Crystal; System; Functional; Remark; Result
aluminum nitride; Mg_Al–Sc_Al, charge 0, spin 1/2, about Cs symmetry, nucleus: Al with 4 N at 1.89 to 1.90 Å, 2.86 Å from the atom with the most spin; hybrid DFT (HSE06); the isotropic part lacks core polarization; "isotropic component of the aluminum-27 hyperfine interaction 8.12 MHz; ²⁷Al anisotropic hyperfine constant b (A∥ = a + 2b) 0.42 MHz"
otherwise adsorbate-free InP(001)-2×4 with cation–anion mixed dimers; "reaction AsH2C(CH3)3(g) + Cl* → AsHC(CH3)3* + HCl(g) (exchange with a surface group; the molecule's H atom bonds to the surface group's Cl atom, and the rest of the molecule stays on the surface) at a surface In atom, H on an adjacent P atom, 2.77 nm² surface cell"; r2SCAN+rVV10; -; "vibrational zero-point contribution to the energy barrier from the adsorbed state -0.09 eV; ΔE_ZPE of the TS, referenced to infinitely separated reactants -0.08 eV; vibrational zero-point contribution to the adsorption energy ΔE_ads in the pre-reaction complex 0.01 eV; zero-point vibrational energy (ZPVE) correction to the energy of reaction, from separated reactants to separated products -0.05 eV"